First-principles data

## NaOsO3 (Pnma), (100) surface, 8.0 Å film
MACE-MPA-0 (machine-learned potential) results
γ_surf: 1.02 J m-2

## PtNi5 (P-3m1), (10-10) surface, 4.4 Å film
PET-OMat-S (machine-learned potential) results
γ_surf: 2.08 J m-2

## ThZrTiO6(010) slab (Cm, No. 8), 3.9 Å thick layer
r2SCAN+rVV10 results
remark: doubtful: it includes the strain energy of another functional's geometry
γ_surf: 1.09 J m-2

## Ti4Mo3(010) slab (Cm, No. 8), 7.9 Å thick layer
r2SCAN meta-GGA results
γ_surf: 2.47 J m-2

## Si2C (disilicon carbide) (P2/m, No. 10), (110) slab, 7.7 Å thick layer
SCAN+rVV10 results
remark: doubtful: it includes the strain energy of another functional's geometry
γ_surf: 1.80 J m-2

## Ti2Ag(101) slab (I4/mmm, No. 139), 14.1 Å thick layer
PET-OMAD-S (machine-learned potential) results
γ_surf: 2.06 J m-2

## Bi (bismuth) (P6_3/mmc, No. 194), (10-11) slab, 7.7 Å thick layer
HSE06 hybrid DFT results
remark: doubtful: it includes the strain energy of another functional's geometry
γ_surf: 0.45 J m-2
experimental value: Bi (phase not stated): mean surface energy 0.55 J/m² (523 K, approximate value)

## AgCu2Al (P4mm), (110) surface, 10.9 Å film
DFT (PBEsol) results
γ_surf: 1.28 J m-2